Computed values

Compound & Space group & Theory & Result \\
\hline
Y$_{5}$IrZn$_{4}$ & P4/mmm & r2SCAN meta-GGA & heat of formation -0.49 eV/atom \\
GdRhIn & P-62m & r2SCAN meta-GGA & modulus of rigidity (G) 31.6 GPa; Young's modulus 86.2 GPa; Poisson ratio 0.36; mass per unit volume 9.67 g/cm3; bulk modulus (K) 104 GPa; A$_{U}$ 0.41 \\